First-principles data

Crystal	Space group	Theory	Volume [Å³/atom]
MgPtBe2	Cmcm	PBEsol	13.8
LiCa4GaAs4	P21	HSE06	24.2